DFT results

Cs2CdTe2 (Ibam, orthorhombic) was studied in TPSSh, where its theoretical smallest direct gap equals 2.821 eV.
lithium gallium ditelluride (R-3m, rhombohedral) was studied in r²SCAN+D4, where its volume equals 24.4 Å³/atom.